Computed values

* Ba$_{3}$O$_{6}$Sc$_{2}$ in I4/mmm, tetragonal: PBEsol bulk modulus 103 GPa
* Al$_{2}$GaN$_{3}$ in C222, orthorhombic: PET-OMAD-S (machine-learned potential) bulk modulus 190 GPa
* Br$_{6}$IrK$_{2}$Li in P$\bar{3}$m1, trigonal: PET-OMat-S (machine-learned potential) bulk modulus 11 GPa
* CaPdGa6 in P4/mmm: MACE-MPA-0 (machine-learned potential) bulk modulus 58 GPa
* fluorite-type PtSn2 in Fm-3m: PBEsol bulk modulus 107 GPa
* TiNbV2N4 in P3m1: PBEsol bulk modulus 266 GPa
* Cu$_{2}$GaMn in Fm$\bar{3}$m, cubic: HSE06 bulk modulus 105 GPa
* Ag$_{2}$Ge$_{4}$PdPtSr$_{2}$ in C222, orthorhombic: PBEsol bulk modulus 84 GPa
* ZnCu6Si in P-6m2: PBEsol bulk modulus 162 GPa
* CHf$_{2}$ in Fd$\bar{3}$m, cubic: PET-OMAD-S (machine-learned potential) bulk modulus 135 GPa
* GePTe$_{3}$ in R$\bar{3}$, rhombohedral: rVV10 bulk modulus 20 GPa
* HgPb2ZnTe4 in C2/m: PBEsol bulk modulus 51 GPa
* CdInPTe in R3m, rhombohedral: PBEsol bulk modulus 51 GPa
* Sr2Ir2AlSi in P4mm: HSE12 bulk modulus 46 GPa
* PtRhTa in P6$_{3}$/mmc, hexagonal: HSE06 bulk modulus 278 GPa
* Al$_{2}$C$_{4}$Ta$_{3}$Ti$_{3}$ in P3m1, trigonal: PET-MAD-S 1.6 (machine-learned potential) bulk modulus 149 GPa